With r²SCAN+rVV10, we obtain for the reaction Ta(NMe2)5 → C10H29N5Ta* + H* (by C-H scission, with the H going to the surface's N; Ta(NMe2)5 = pentakis(dimethylamido)tantalum) on TiN(100) (clean surface) (1.16 nm² of surface per supercell) (remark: this method missed its lab check on barriers; crowded by its periodic images) an Ea from the adsorbed state of 1.06 eV and an apparent activation energy relative to the separated reactants of -0.93 eV.

With HSE06-D3(BJ)//r²SCAN+rVV10, we obtain for the reaction Ge (second layer) + Si (top layer) → Ge (top layer) + Si (second layer) (direct exchange between the top two layers; the two bonded atoms swap places directly, with no adatom or vacancy to help) on Si(001)-(2×1):Cl (slab model with a 2.36 nm² lateral cell) (remark: not checked against measurements) an activation energy of 3.71 eV and a reverse reaction barrier of 3.37 eV.

With HSE06-D3(BJ)//r²SCAN+rVV10, we obtain for the etch step (*O)3SiF + HF(g) → (*O)2SiF2 + *OH (HF breaking the Si-O back bond) on amorphous SiO2 (4.1 OH/nm²) (initial Si site coordination: 1 F at 1.59 Å + 3 O at 1.60/1.63/1.63 Å, A_cell = 1.45 nm²) (remark: r2SCAN+rVV10 missed its lab check on barriers; one patch of a glass that a learned potential made; one site of one small amorphous model; the reference surface relaxed to a lower form; the surface is metastable, as it has a lower form) an intrinsic activation energy (relative to the adsorbed reactant) of 1.29 eV, an ETS relative to the separated reactants of 0.73 eV and an Ea,rev of 1.73 eV.

With HSE06-D3(BJ)//r²SCAN+rVV10, we obtain for the reaction PH3(g) → PH2* + H* (dissociative adsorption) at the two atoms of one dimer (bare Si and bare Si) on clean Si0.75Ge0.25(001)-(2×1) at the in-plane lattice constant of Si (−1.0% strain) (slab model with a 2.36 nm² lateral cell) (remark: r2SCAN+rVV10 missed its lab check on barriers; one random arrangement of the alloy) an activation barrier from the adsorbed state of 0.97 eV, a TS energy vs. separated reactants of -0.56 eV and a reverse reaction barrier of 1.80 eV.

With r²SCAN+rVV10, we obtain for the reaction PH3 → PH2* + H* on OH-terminated amorphous HfO2 (6.7 OH nm⁻²) (1.19 nm² of surface per supercell) (remark: this method missed its lab check on barriers; a lower path may exist; one patch of a glass that a learned potential made; other bonds change too) an Ea from the adsorbed state of 1.98 eV and an apparent activation energy relative to the separated reactants of 1.39 eV.

With RPBE//r²SCAN+rVV10, we obtain for the reaction O-H* + O-SiH2(NEt2)* → (O)2SiH2* + HNEt2 (later ligand exchange; following O-H* + SiH2(NEt2)2 → O-SiH2(NEt2)* + HNEt2; the grafted Si is bonded to one O of the surface) on amorphous InGaZnO4 with 6.9 OH per nm² (1.16 nm² cell) (remark: r2SCAN+rVV10 missed its lab check on barriers; may be largely strain; one patch of a glass that a learned potential made) an activation energy of 0.87 eV, a reverse activation barrier measured from the adsorbed final state of -0.23 eV and an overall reaction barrier, maximum energy rise from any state to a subsequent state, including product desorption of 1.09 eV.

Calculations on the reaction H2S → SH* + H* (dissociative adsorption) on bare α-Al2O3 surface with (0001) orientation (slab model with a 1.37 nm² lateral cell) with rev-vdW-DF2//r²SCAN+rVV10 (remark: r2SCAN+rVV10 missed its lab check on barriers) yield an activation barrier from the adsorbed state of 0.05 eV, a TS energy vs. separated reactants of -0.87 eV and a reverse reaction barrier of 0.42 eV.

Calculations on the reaction Mo(CO)6 → Mo(CO)5* + CO on OH- and NH-terminated β-Si3N4(0001) (6.0 OH/nm², 6.0 NH/nm²) (1.50 nm² of surface per supercell) with HSE06-D3(BJ)//r²SCAN+rVV10 (remark: r2SCAN+rVV10 missed its lab check on barriers; the slab has a lower form) yield an Ea from the adsorbed state of 1.49 eV and an apparent activation energy relative to the separated reactants of 0.82 eV.

With ωB97M-V//r²SCAN+rVV10, we obtain for the reaction SiH4(g) + H* → SiH3* + H2(g) (exchange with a surface group; the molecule's Si atom gives one of its own H atoms to the leaving group, and takes the surface's) at a surface Si atom on H/Si(001)-(2×1) with ε∥ = +1.5% (slab model with a 2.44 nm² lateral cell) (remark: not checked against measurements) an activation barrier from the adsorbed state of 2.58 eV, a TS energy vs. separated reactants of 2.30 eV, a reverse activation barrier measured from the adsorbed final state of 2.44 eV and an overall reaction barrier, maximum energy rise from any state to a subsequent state, including product desorption of 2.58 eV.

Calculations on the reaction Al-O + H2O → Al-OH + H-O of one molecule with one Al-O bond in Al3O3N in the amorphous state (reaction at the bond whose TS lies lowest of those examined) with r²SCAN on r²SCAN+rVV10 geometries (remark: barely checked against measurements; a learned potential made the glass; probably about 0.2 eV too low, to judge by coupled cluster on molecules; the search is unsure in glasses with a metal; the molecule may have easier ways to react; a higher saddle may lie on the way; includes the molecule's move from another atom, where it may react more easily) yield an activation energy relative to the molecule's lowest-energy state next to the bond of 0.17 eV.

Calculations on the reaction Ru(acac)2(CO)2 → Ru(acac)(CO)2* + acac* (Ru(acac)2(CO)2 = bis(acetylacetonato)dicarbonylruthenium) on Cu2O(100) surface bearing 5.6 bridging OH groups per nm², representing the native oxide of copper (1.43 nm² of surface per supercell) with HSE06-D3(BJ)//r²SCAN+rVV10 (remark: r2SCAN+rVV10 missed its lab check on barriers; a lower path may exist) yield an Ea from the adsorbed state of 1.23 eV and an apparent activation energy relative to the separated reactants of 0.03 eV.

Calculations on the reaction GeH4(g) → GeH3* + H* (dissociative adsorption; GeH3 goes to the C atom and H to the Si atom) at an atom of a step's edge and a top atom bonded to it (bare C and bare Si) on otherwise H-covered 4H-SiC(0001) with bilayer steps (2.62 nm² cell) with rev-vdW-DF2//r²SCAN+rVV10 (remark: r2SCAN+rVV10 missed its lab check on barriers) yield an activation barrier from the adsorbed state of 0.30 eV, a TS energy vs. separated reactants of -0.15 eV and a reverse reaction barrier of 2.16 eV.

Calculations on the ligand transfer F* + SiCl2(CH3)2 → Cl* + SiFCl(CH3)2, which hands Cl to a top Ti atom (originally bonded to 4 O and 2 F) on anatase TiO2(101) covered with 10.3 F per nm² (periodic surface cell, 1.16 nm² in area) with RPBE//r²SCAN+rVV10 (remark: r2SCAN+rVV10 missed its lab check on barriers) yield an intrinsic activation energy (relative to the adsorbed reactant) of 1.77 eV, an ETS relative to the separated reactants of 2.00 eV and a reverse reaction barrier with the products still adsorbed of 0.60 eV.

With r²SCAN+rVV10, we obtain for the etch step *MoO + *F → MoOF(g) (the Mo is an adatom, and takes F from the terrace) on Mo(110) with a terrace F density of 0.9 per nm² (periodic surface cell, 1.12 nm² in area) (remark: not checked against measurements; a higher saddle may lie on the way) an activation energy of 0.33 eV and a reverse reaction barrier with the products still adsorbed of 0.62 eV.

With r²SCAN+rVV10, we obtain for the reaction Mo(PhEt)2 → C16H19Mo* + H* (by C-H scission; Mo(PhEt)2 = bis(ethylbenzene)molybdenum) on clean Ru(0001) (1.01 nm² of surface per supercell) (remark: this method missed its lab check on barriers; crowded by its periodic images; the adsorbed molecule has a nearly broken bond) an Ea from the adsorbed state of 0.37 eV.

Calculations on the reaction C4H9* + NH3 → C4H10 + NH2* at a full inhibitor layer of butanethiol (bound by BuSH → C4H9* + S* + ½ H2; 2.7 per nm²) on clean W(110) (1.48 nm² of surface per supercell) with r²SCAN+rVV10 (remark: this method missed its lab check on layers' densities and losses; includes a rearrangement of the surface) yield an Ea from the adsorbed state of 1.09 eV.

Calculations on the reaction MoO2Cl2 → MoO2Cl* + Cl* on bare tetragonal W2N(001), of the β-Mo2N type (1.46 nm² cell) with RPBE//r²SCAN+rVV10 (remark: r2SCAN+rVV10 missed its lab check on barriers; a lower path may exist; its electronic state is in doubt; the slab has a lower form) yield an Ea from the adsorbed state of 0.45 eV and an apparent activation energy relative to the separated reactants of -3.75 eV.

Calculations on the reaction Ru(EtCp)(dmpd) → Ru(EtCp)* + dmpd* (Ru(EtCp)(dmpd) = (2,4-dimethylpentadienyl)(ethylcyclopentadienyl)ruthenium) on clean Cu(111) (0.88 nm² of surface per supercell) with optB88-vdW//r²SCAN+rVV10 (remark: r2SCAN+rVV10 missed its lab check on barriers; a higher saddle may lie on the way; a structure isn't fully relaxed; crowded by its periodic images; the saddle covers only part of the step) yield an Ea from the adsorbed state of 1.51 eV and an apparent activation energy relative to the separated reactants of 0.36 eV.

With rev-vdW-DF2//r²SCAN+rVV10, we obtain for the reaction BuSH → SBu* + H* (by S-H scission; BuSH = butanethiol) on clean (001) surface of C54-type TiSi2 (1.57 nm² of surface per supercell) (remark: r2SCAN+rVV10 missed its lab check on barriers; the slab has a lower form) an Ea from the adsorbed state of 0.29 eV and an apparent activation energy relative to the separated reactants of -1.09 eV.

With r²SCAN+rVV10, we obtain for the etch step *Al + *F → AlF(g) (the Al is an adatom, and takes F from the terrace) on F-covered NiAl(110) (1.1 F/nm² on the terrace) (periodic surface cell, 0.92 nm² in area) (remark: not checked against measurements; another form of the site takes a further ligand with no barrier) an activation energy of 0.08 eV, a reverse reaction barrier with the products still adsorbed of 1.59 eV and an overall activation energy with desorption included, taken as the largest climb from any state to a later one of 2.71 eV.